First-principles data

crystal & space group & functional & formation energy from the elements [eV/atom] \\
\hline
orthorhombic Ge7 Si1 & Pmm2 & PBE & 0.01 \\